Computed values

[DFT (r2SCAN)] tetragonal NbAl₃ (I4/mmm), D0_22, constant P = 4 GPa, tension ∥ [001], other stress components relaxed, stress and strain relative to the hydrostatically compressed cell (remark: past the first instability in r2SCAN): enthalpy per atom at 17.5% tensile strain relative to zero strain = 331.7 meV/atom, enthalpy per atom at 20% tensile strain relative to zero strain = 412.3 meV/atom, enthalpy per atom at 22.5% tensile strain relative to zero strain = 495.7 meV/atom, enthalpy per atom at 25% tensile strain relative to zero strain = 580.7 meV/atom, enthalpy per atom at 27.5% tensile strain relative to zero strain = 666.0 meV/atom, enthalpy per atom at 30% tensile strain relative to zero strain = 750.5 meV/atom
[r2SCAN-D4/SMD//B3LYP-D4 with 12 explicit outer waters] aqueous equilibrium [Ni(C2H4NO2)2(H2O)2] + C2H4NO2⁻ ⇌ [Ni(C2H4NO2)3]⁻ + 2 H2O, ligand, in any protonation state: glycinate (remark: the same calculation in ωB97M-V/SMD missed its lab check; the method's mean absolute error on like measurements is 2.9 log units): log K for binding at 25 °C = 6.7